First-principles data

Task: estimate the DFT-r2SCAN result for Mo substituting for Ir at the Σ3 (112)[1-10] symmetric tilt grain boundary in CsCl-type IrAl (most stable site, one solute atom per 0.88 nm²).
Answer: shortest Mo–Al interatomic distance involving the solute 2.56 Å, shortest Mo–Ir interatomic distance involving the solute 3.00 Å, Bader partial charge of the Mo impurity atom -1.80 e, Hirshfeld-partitioned magnetic moment of solute Mo 0.00 Bohr magnetons and atomic volume of the Mo solute (Voronoi) 14.2 Å^3

Q: What does DFT-HSE06 give for interstitial N in monoclinic ZrO2 (space group P21/c) (net spin 0 μB at charge -1 and 1 μB at charge -2) (remark: a lower electronic state was found; one charge is never the lowest (negative U); such energies were too low in their lab check)?
A: The vertical defect-to-conduction-band transition energy, initial charge -2 is 4.00 eV.

Q: What does transition-state theory with Eckart tunneling on ωB97M-V//ωB97X-D3(BJ) give for the gas-phase abstraction Ti(N(CH3)2)2Cl2 + SiCl3 → Ti(N(CH3)2)2Cl + SiCl4 (remark: not checked against measurements; overstated, as the saddle lies below the reactants)?
A: The log10 of the per-collision reaction probability at 100 °C in the high-pressure limit is -5.8, the log10 of the per-collision reaction probability at 200 °C in the high-pressure limit is -6.1, the log10 of the per-collision reaction probability at 300 °C in the high-pressure limit is -6.3 and the log10 of the per-collision reaction probability at 400 °C in the high-pressure limit is -6.4.

Q: What does HSE06 on r2SCAN+rVV10 geometries give for a free-standing (101) slab of polar orthorhombic (Pca21) Hf0.5Zr0.5O2 with 8 cation layers (bare slab strained biaxially to -3%, with c as the polar axis and Hf planes alternating with Zr planes) (remark: this method missed its lab check; it may have no barrier to the lower form; only metastable; the k-mesh can miss a band edge)?
A: The bulk-based ionization potential (IP) of the positive polar face is 6.16 eV and the depth of the bulk valence band maximum below the vacuum level of the negative polar face is 8.83 eV.

Q: What does HISS give for Ni on Zn's site in zinc-blende ZnS (space group F-43m) (net spin 2 μB at charge 0 and 1 μB at charge -1) (remark: such values missed their lab check)?
A: The Franck–Condon shift d_FC in charge state 0, from the geometry of charge state -1 is 0.27 eV, the mean number of phonons emitted (Huang–Rhys factor) on relaxing in charge state 0 from the charge -1 geometry is 10, the effective harmonic phonon energy of the q = 0 potential energy curve in the 0/-1 configuration coordinate diagram is 22 meV, the Franck–Condon shift d_FC in charge state -1, from the geometry of charge state 0 is 0.27 eV, the mean number of phonons emitted (Huang–Rhys factor) on relaxing in charge state -1 from the charge 0 geometry is 10 and the effective harmonic phonon energy of the q = -1 potential energy curve in the 0/-1 configuration coordinate diagram is 23 meV.

Q: What does optB86b-vdW on r2SCAN geometries give for Cd in solid solution in dititanium nitride (space group P4_2/mnm) (chemical potentials bounded by the elemental phases or spontaneous vacancy formation, competing compounds not considered) (remark: not checked against measurements)?
A: The equilibrium activation energy for diffusion by the interstitial mechanism, relative to its most stable site (Ti-rich limit) is 2.18 eV and the equilibrium activation energy for diffusion by the interstitial mechanism, relative to its most stable site (N-rich limit) is 4.36 eV.

Task: estimate the DD-RSH-CAM result for Bi incorporated on the B sublattice in cubic boron monoarsenide.
Answer: shortest Bi–As bond length, q = +2 2.48 Å, off-center displacement of Bi (charge state +2) 0.10 Å, shortest Bi–As bond length, q = +1 2.50 Å, off-center displacement of Bi (charge state +1) 0.17 Å, shortest Bi–As bond length, q = 0 2.54 Å and off-center displacement of Bi (charge state 0) 0.44 Å

Task: estimate the PBE0-D3(BJ)/SMD//B3LYP-D4 result for the aqueous cleavage of the Si-O bond of Si(CH2CH2CF3)(CH3)2-OSiH3 (a cluster model of a silylated oxide or low-k film) by H3PO4 (direct mechanism with no adduct intermediate, 3 additional explicit waters, etchant concentration 1 mol/L) (remark: this method missed its lab check; the change with temperature is unreliable).
Answer: log10 of the pseudo-first-order Eyring rate constant per bond in s⁻¹ at 80 °C and 1 mol/L etchant -4.5 and log10 of the pseudo-first-order Eyring rate constant per bond in s⁻¹ at 160 °C and 1 mol/L etchant -3.3

Q: What does harmonic transition-state theory on rev-vdW-DF2 give for the elementary step HCOOH* → HCOO* + H* on the Ru(0001) surface precovered by 3.1 Me-amd nm⁻² (1.59 nm² cell, Me-amd: N,N'-dimethylacetamidinate) (remark: this method missed its lab check on clean surfaces' barriers; any barrier to entering the layer is left out)?
A: The log10 of the probability of reaction per impinging gas molecule at 300 °C, provided the layer does not block it is -0.2.

Task: estimate the DFT-r2SCAN result for Cd incorporated on the Sr sublattice in orthorhombic strontium bismuth tantalum oxide (space group Cmc2_1) (remark: this charge state isn't settled).
Answer: Bader charge of the Cd atom in charge state +2 1.40 e

Q: What does r2SCAN+rVV10 give for the band of the torsion of OH bonded to Si (mixed with the motion of the slab's own bonds; skeletal bend at Si bonded to four O; the higher in wavenumber of 2 such; one mode per cell) at the reacting site after the step O-H* + SiMe3(OEt) → O-SiMe2(OEt)* + CH4 on amorphous SiO2 with 4.1 OH per nm² (1.5 nm² cell) (remark: one small patch, and a learned potential made the glass; the product may have lower forms; less sure, as it couples to atoms that were held)?
A: The share of the assigned vibration in the band is 47 %.

Task: estimate the DFT-r2SCAN result for Ga_As point defect close to the Al2O3/GaAs(001) interface, As-terminated on the GaAs side (6.5 Å into the GaAs from interface 2, the lower As-terminated (001) face of GaAs against Al2O3, at a site bonded to 4 Ga, Fermi level at the VBM of GaAs, against α-Ga and grey As) (remark: one site in one model; not converged with the cell's size; not checked against measurements).
Answer: ΔH_f (q = +1) 2.84 eV and ΔH_f (q = 0) 2.26 eV

Task: estimate the r2SCAN + transition-state theory result for H_i defect in amorphous In-Ga-Zn oxide, cation ratio In:Ga:Zn = 2:1:1 (sample #8, 171 atoms) (remark: a learned potential made the glass; the activation energy is too high, to judge by measurements).
Answer: common logarithm of the defect's diffusion coefficient in cm² s⁻¹, charge state +1, 100 °C -21.0

Q: What does DFT-r2SCAN give for a Ga atom (bonded to 4 O; 2.84 Å from the defect) at an O vacancy holding one H (charge -1; as H on metal; the missing O was bonded to 1 In, 1 Ga and 1 Zn; nearest metals In at 1.9 Å, Ga at 2.0 Å, Zn at 2.4 Å, In at 2.5 Å and Ga at 3.0 Å) in amorphous In-Ga-Zn oxide (In:Ga:Zn = 3:2:1) (remark: not checked against measurements; a learned potential made the glass; it may ionize in a larger cell; metals trap two of the electrons, and in HSE06 such forms are almost never as stable as charge +1; includes a lasting rearrangement of the glass; without the cell's charged background, about 0.2 eV higher per unit of positive charge; with the core hole its sign may differ)?
A: The initial-state Ga 1s core-level binding energy shift relative to the Ga average in the defect-free film is -0.02 eV and the initial-state Ga 1s core-level binding energy shift relative to the same atom in the defect-free structure is 0.11 eV.

Q: What does r2SCAN ΔSCF on r2SCAN+rVV10 geometries give for a surface O atom (bonded to H and Zn, and to B of the adsorbate; donating an H bond to O; level with the adsorbate-free surface's top heavy atom) beside the adsorbed product of the step O-H* + BCl3 → O-BCl2* + HCl on hydroxylated wurtzite ZnO(10-10) (OH_t 3.0 nm⁻², OH_br 3.0 nm⁻², H2O 3.0 nm⁻²) (coverage 0.75 × 10¹⁴ cm⁻²) (remark: its lab check passed, but had no case like this; the product may have lower forms)?
A: The O 1s binding energy (referenced to the vacuum level of the adsorbate-free surface, calibrated to one measured line) is 537.84 eV, the O 1s relative binding energy (substrate line set to zero) is 2.88 eV, the O 1s CLS in the initial-state approximation, relative to the substrate peak is 1.26 eV and the final-state (screening) contribution to the O 1s binding energy shift from the substrate line is 1.62 eV.

Q: What does ωB97M-V/SMD//B3LYP-D4 give for the third transition state in the aqueous oxidation of the Ge-Si bond of Ge(OH)3-SiH3 (a cluster model of SiGe) by HO2⁻ (3 further explicit waters, etchant at 1 mol/L, multistep oxidation; at this point: Ge-O forms and O-O breaks)?
A: The Wiberg bond index of the Ge–Si bond to the leaving group is 0.30, the IAO-derived charge of the germanium center is 1.00 e, the leaving-silicon IAO charge is 0.86 e and the forming-bond Ge–O Wiberg index is 0.18.

Task: estimate the r2SCAN + T-matrix and Boltzmann transport result for As incorporated on the O sublattice in wurtzite beryllium monoxide (space group P6_3mc) (charge q = 0, spin moment 1 μ_B, n_def = 1×10²⁰ cm⁻³, orientationally averaged) (remark: this method missed its lab check; leaves out scattering by the defect's spin or reorientation).
Answer: suppression of the phonon thermal conductivity at 300 K 68 % and additional thermal resistivity at 300 K 6.0 m K/kW

Task: estimate the DFT (LDA) result for ferroelectric orthorhombic (Pca2_1) Hf0.5Zr0.5O2 with 3.12% uncompensated oxygen vacancies (per O site) (film orientation (001), -2% biaxial strain, Hf16Zr16O62 simulation cell, one quasi-random structure) (remark: not checked against measurements).
Answer: cell length a 5.091 Å, b-axis length 4.898 Å and lattice parameter c 5.070 Å

Task: estimate the RPBE//r2SCAN+rVV10 result for the removal of one surface atom as SiCl(g) on initially unpassivated silicon (111), 2×2 adatom model with rest atoms, after adsorbing 2.6 chlorine atoms per nm² (cell area 1.53 nm²) (remark: not checked against measurements; a rebuilt layer, which a real surface needn't reach; an upper bound).
Answer: removal energy of the most easily removed site found, with surface species providing any ligands 4.20 eV

Task: estimate the HSE06 on r2SCAN geometries result for a Zn atom (bonded to 6 O at 1.92 to 2.48 Å) in amorphous Ga-Zn oxide (Ga:Zn = 1:1) (defect-free, quenched sample 5) (remark: such values missed their lab check; a learned potential made the glass).
Answer: zinc-67 quadrupolar coupling C_Q -29.0 MHz

Q: What does HISS give for an O vacancy with added F near the interface of amorphous HfO2 on amorphous SiO2 (2.7 Å into the amorphous HfO2 from interface 1) (remark: one site in one model; a metastable level in HSE06; the glass itself may hold the carrier; includes a wider rearrangement of the stack; the same calculation in HSE06 missed its lab check)?
A: The ε(0/-1) − E_VBM, a-HfO2 is 5.43 eV.

Task: estimate the DFT-r2SCAN result for a Zn atom (bonded to 4 O; 3.33 Å from the defect) at an O vacancy (charge +2; the missing O was bonded to 4 Zn; nearest metals Zn at 1.9 Å, Zn at 2.1 Å, Zn at 2.4 Å, Zn at 2.9 Å and Zn at 2.9 Å) in amorphous ternary oxide containing indium and zinc in a mole ratio of 1 to 3 (remark: not checked against measurements; a learned potential made the glass; without the cell's charged background, about 0.2 eV higher per unit of positive charge; with the core hole its sign may differ).
Answer: initial-state Zn 1s core-level binding energy shift relative to the Zn average in the defect-free film 0.06 eV and initial-state Zn 1s core-level binding energy shift relative to the same atom in the defect-free structure 0.00 eV

Q: What does transition-state theory on HSE06-D3(BJ)//r2SCAN+rVV10 give for the reaction SiH2Cl2(g) → SiH2Cl* + Cl* (dissociative adsorption; SiH2Cl goes to the Ge atom and Cl to the Ga atom) at the two atoms of one dimer (bare Ge and bare Ga) on otherwise H-terminated Ge(001)-(2×1) (surface supercell of 2.56 nm²) (remark: r2SCAN+rVV10 missed its lab check on barriers)?
A: The log10 of the gas-surface reaction rate in s⁻¹ per free site at a reactant gas pressure of 1 Torr and 300 °C is 1.4, the log10 of the gas-surface reaction rate in s⁻¹ per free site at a reactant gas pressure of 1 Torr and 400 °C is 1.4, the log10 of the gas-surface reaction rate in s⁻¹ per free site at a reactant gas pressure of 1 Torr and 500 °C is 1.5, the log10(k/s⁻¹) from the adsorbed state at 300 °C is 7.0, the log10(k/s⁻¹) from the adsorbed state at 400 °C is 7.8 and the log10(k/s⁻¹) from the adsorbed state at 500 °C is 8.4.

Q: What does RPBE//r2SCAN+rVV10 give for the etch step (*N)2(*NH)SiF + HF(g) → (*N)(*NH)SiF2 + *NH (HF breaking the Si-N back bond (to *N), with a neighbouring group of the surface as the proton's relay) on a-Si3N4 surface model with 4.3 NH2 sites and 4.3 NH sites per nm² (fourfold-coordinated Si, initially 1.61 Å from F and 1.70/1.78/1.82 Å from its N neighbors, 1.82 Å bond dissociates, 1.16 nm² simulation cell) (remark: not checked against measurements; its edge-sharing tetrahedra may be unusually reactive; one patch of a glass that a learned potential made; one site of one small amorphous model; the surface is metastable, as it has a lower form)?
A: The E(product) − E(separated reactants) is -1.68 eV.

Q: What does harmonic transition-state theory on RPBE//rev-vdW-DF2 give for the reaction Zr(CH3)(Cp)* → Zr(CH3)* + (Cp)* on Al-terminated D023-ZrAl3(110)?
A: The 200 °C forward rate constant, log10(k/s⁻¹) is -9.7, the 300 °C forward rate constant, log10(k/s⁻¹) is -5.5, the 400 °C forward rate constant, log10(k/s⁻¹) is -2.5 and the log10 of the backward rate constant in site⁻¹ s⁻¹ at 300 °C and unit coverages is 2.8.

Q: What does DD-r2SCAN give for Sb incorporated on the Zn sublattice in zinc telluride (space group F-43m) (spin-polarized, total moment 0 μB at charge state +1 and 1 μB at charge state 0) (remark: one vibration describes it poorly; such values missed their lab check)?
A: The mean number of phonons emitted (Huang–Rhys factor) on relaxing in charge state +1 from the charge 0 geometry is 72, the effective harmonic phonon energy of the q = +1 potential energy curve in the +1/0 configuration coordinate diagram is 9 meV, the mean number of phonons emitted (Huang–Rhys factor) on relaxing in charge state 0 from the charge +1 geometry is 120, the effective harmonic phonon energy of the q = 0 potential energy curve in the +1/0 configuration coordinate diagram is 7 meV, the full width at half maximum of the emission band at 0 K for electron capture at charge +1 is 0.16 eV and the FWHM at 0 K of the luminescence from hole capture by a centre of charge 0 is 0.09 eV.

Q: What does ωB97M-V//ωB97X-D3(BJ) give for gaseous Mo(vtms)(CO)5⁻ (in loosely held pieces, anion of: pentacarbonyl(vinyltrimethylsilane)molybdenum)?
A: The lowest-energy spin multiplicity is 2.

Q: What does rev-vdW-DF2 give for SiH3SiH2SiH2 on Si-terminated NiSi2(111) with 5.2 preadsorbed CH2CHCH2 per nm² (A = 1.15 nm²) (remark: the surface itself rearranges; the layer has a lower arrangement that the search missed; the search may have missed a lower arrangement of the layer)?
A: The net Bader charge of the adsorbate is -0.01 e, the ΔΦ (after minus before adsorption) is 0.16 eV and the highest harmonic wavenumber of the adsorbate is 2208 1/cm.

Q: What does RPBE on r2SCAN+rVV10 geometries give for one Ca atom on free-standing monolayer 1T-PtS2 with two S vacancies, one in each face and as close as they can be (remark: not checked against measurements; the empty opening is metastable)?
A: The through-sheet diffusion barrier from where the atom lands is 2.29 eV.

Task: estimate the harmonic transition-state theory on rev-vdW-DF2 result for the Al(C2H5)2I* → Al(C2H5)2* + I* step on a θ-CuAl2(101) slab with mixed Al/Cu termination (remark: this method missed its lab check on barriers; a bond is so stretched that an adsorbate may be little more than its pieces; no saddle was found on the path).
Answer: 200 °C forward rate constant, log10(k/s⁻¹) 11.9, 300 °C forward rate constant, log10(k/s⁻¹) 12.2 and 400 °C forward rate constant, log10(k/s⁻¹) 12.4

Task: estimate the HSE06 on r2SCAN geometries result for a Zn atom (neighbours O at 1.90, 1.91 and 1.96 Å; H at 1.71 Å; nearest metal Zn at 2.88 Å; 1.71 Å from the defect) at an O vacancy holding one H (charge -1; as H on metal; the missing O was bonded to 3 In and 2 Zn; nearest metals In at 1.8 Å, Zn at 2.1 Å, In at 2.3 Å, In at 2.8 Å and Zn at 2.9 Å) in amorphous In-Zn oxide (In:Zn = 1:2) (remark: such values missed their lab check; a learned potential made the glass; it may ionize in a larger cell; metals trap two of the electrons, and in HSE06 such forms are almost never as stable as charge +1).
Answer: zinc-67 quadrupolar coupling C_Q 14.5 MHz and EFG asymmetry parameter η 0.58

Q: What does DFT-r2SCAN give for an O atom (bonded to 1 Ga and 3 Zn; 3.31 Å from the defect) at an O vacancy with one H 2.4 Å away (charge -1; as H on metal; the missing O was bonded to 4 Zn; the metals nearest to the vacant site are Zn at 1.6 Å, Zn at 1.6 Å, Zn at 1.8 Å, Zn at 2.3 Å and Zn at 3.2 Å) in amorphous ternary oxide containing gallium and zinc in a mole ratio of 1 to 5 (remark: not checked against measurements; a learned potential made the glass; the structure isn't a minimum in HSE06; it may ionize in a larger cell; metals trap two of the electrons, and in HSE06 such forms are almost never as stable as charge +1; without the cell's charged background, about 0.2 eV higher per unit of positive charge; with the core hole its sign may differ)?
A: The initial-state O 1s core-level binding energy shift relative to the O average in the defect-free film is 0.59 eV and the initial-state O 1s core-level binding energy shift relative to the same atom in the defect-free structure is 0.13 eV.